Task: estimate the optB88-vdW//r2SCAN+rVV10 result for the reaction SiMe3(NMe2) → C5H14NSi* + H* (by C-H scission, on the surface's metal atoms; SiMe3(NMe2) = (dimethylamino)trimethylsilane) on 0.25 ML O(hcp)/Ru(0001) in the (2×2) phase (surface cell area 1.01 nm²) (remark: not checked against measurements).
Answer: reaction energy from the separated reactants to the adsorbed products -0.74 eV